Simulation summary

Compound, Space group, Method, Result
monoclinic Zr5Ni, "Cm, #8", r2SCAN, Drude plasma frequency 2.75 eV; root-mean-square Fermi velocity 2.23 ×10⁵ m/s; product of resistivity and mean free path 15.8 ×10⁻¹⁶ Ω m²; minimum plasma frequency 2.44 eV; largest principal plasma frequency 3.11 eV; resistivity–mean free path product along the best axis 12.8 ×10⁻¹⁶ Ω m²
Heusler CuAuZn2, Fm-3m, r2SCAN, Drude plasma frequency 9.37 eV; root-mean-square Fermi velocity 14.3 ×10⁵ m/s; product of resistivity and mean free path 8.05 ×10⁻¹⁶ Ω m²